Calculated properties

Zr4Cr3N7 in C2/m, -3% uniaxial strain along [100]
functional: DFT-LDA
magnetization M: 0.51 μB/atom

MnNbSn2 in P2_1, no. 4
functional: r2SCAN meta-GGA
magnetization M: 0.81 μB/atom